DFT results

| Formula | Space group | Case | Functional | Remark | Result |
|---|---|---|---|---|---|
| VMoN | P4/nmm | - | vdW-DF2 | - | density of states within about 0.2 eV of the Fermi level 0.686 states/eV per atom |
| FeP<sub>2</sub> | I4/mcm | - | hybrid DFT (HSE06) | - | lowest optical phonon at the zone centre (negative if imaginary) 157.6 cm⁻¹ |
| HfMo2O8 | P-3m1 | -2.4% biaxial strain in the (0001) plane | rVV10 | without LO-TO splitting | highest zone-center phonon 1002 cm⁻¹ |
| Mg<sub>2</sub>PbZnSe<sub>4</sub> | I-42m | - | DFT (PBEsol) | - | volume 27.7 Å³ per atom |
| VNi | P4/mmm | - | DFT (PBEsol) | - | formation energy -0.20 eV per atom |
| ScTaO<sub>4</sub> | P2<sub>1</sub>/c | - | WC | doubtful: it includes the strain energy of another functional's geometry | formation energy -3.44 eV per atom |
| RuAl | P4<sub>2</sub>/mmc | - | TPSS | - | density of states within about 0.2 eV of the Fermi level 1.079 states/eV per atom |
| ordered SnSe<sub>0.5</sub>S<sub>1.5</sub> | R-3m | under biaxial strain of +2.4% in the (0001) plane | DD-r2SCANH | - | calculated smallest direct gap 1.825 eV |
| Ca3Sc2Os | P4/mmm | - | WC | doubtful: it includes the strain energy of another functional's geometry | formation energy -0.08 eV per atom |
| L12 TaRh<sub>3</sub> | Pm-3m | +2.4% [001] uniaxial strain | r2SCAN+rVV10 | - | calculated band gap 0.00 eV |
| Hf4Al2CN | P-3m1 | - | HISS+SOC | - | density of states within about 0.2 eV of the Fermi level 0.268 states/eV per atom |
| MgMoRuIr | F-43m | on the lattice of MgTaRuIr | mTASK | - | density of states within about 0.2 eV of the Fermi level 0.855 states/eV per atom; mean Fermi velocity 2.097 10⁵ m/s; spin polarisation near the Fermi level 79.15 %; largest spin moment on one atom 0.769 μB |
| Ta<sub>2</sub>VN<sub>3</sub> | Cm | lattice parameters set to Ta<sub>2</sub>NbN<sub>3</sub> values | DFT (PBEsol) | - | density of states within about 0.2 eV of the Fermi level 0.081 states/eV per atom |
| CaMgAu<sub>2</sub>Ga | I-4m2 | - | DFT (PBEsol) | - | bulk modulus 72 GPa |
| RhAsSe | P213 | - | PBEsol+DMFT | - | largest lasting moment of a d shell in the paramagnet 0.030 μB; largest instantaneous moment of a d shell 1.179 μB |
| La<sub>2</sub>Ga<sub>2</sub>TeSe<sub>3</sub> | Pm | - | hybrid DFT (HSE06) | - | density 6.291 g/cm³; mean distance to the nearest neighbour 2.725 Å; lattice constant a 5.981 Å; lattice constant b 4.271 Å; lattice constant c 8.077 Å; β of the conventional cell 90.37 ° |